Within r2SCAN+rVV10, ZrSn2S5Se [Cm] is found to have a computed Eg^dir of 1.016 eV.

Within PET-OMat-S (machine-learned potential), InGa3AlSb5 [R3m] is found to have an average volume per atom of 31 Å³/atom.